DFT results

CoFe2Mn (C2/m), -2.4% uniaxial strain along [100]
functional: MEAM (force field)
ΔE vs. the undeformed cell: 4.911 meV per atom
applied uniaxial stress (σ > 0 for tension): -5.484 GPa

6H-CSi, started as P63mc (form 1)
functional: PET-MAD-S 1.6+D3(BJ) (machine-learned potential)
energy per atom referenced to the R3m structure: 0.51 meV per atom

zinc-blende AlP (F-43m), +1.6% uniaxial strain along [110], other dimensions held
functional: DFT (PBEsol)
lowest optical phonon frequency at Γ (imaginary shown as negative): 424.6 cm^-1
average high-frequency dielectric constant: 8.368
isotropically averaged refractive index n(λ → ∞): 2.893
measured: unstrained AlP (zinc-blende, F-43m): electronic permittivity 7.5; unstrained AlP (zincblende, F-43m): refractive index 3 (at 500 nm)

B4W (Immm), -0.75% biaxial strain in the (001) plane
functional: MACE-MPA-0 (machine-learned potential)
remark: without LO-TO splitting
highest optical phonon frequency at Γ: 810 cm^-1

CdMg2O4Zn (P3m1), P3m1 order with 30% unlike pairs
functional: r2SCAN meta-GGA
atomic volume: 12.9 Å3/atom

CuSe (F-43m)
functional: DFT (PBE)
DOS near E_F (about ±0.2 eV): 0.846 states/eV per atom
average electron speed at the Fermi level: 5.081 10⁵ m/s

C4NbTa3 (Pmm2), +1.5% uniaxial strain along [001], other dimensions held
functional: DFT-LDA
calculated energy gap: 0.00 eV

MgO5Zn4 (P63mc)
functional: mBJ
m_e*: 0.37 mₑ